{"formula": "Rb2RuCl5Br", "sg": "I4mm", "xc": "SevenNet-0 (machine-learned potential)", "cell volume per atom [Å^3/atom]": 30.1}
{"formula": "ordered PbSe0.5Te0.5", "sg": "I41/amd", "case": "(101) slab, 11.2 Å film", "xc": "HISS", "remark": "doubtful: it includes the strain energy of another functional's geometry", "E_surf [J m-2]": 0.21}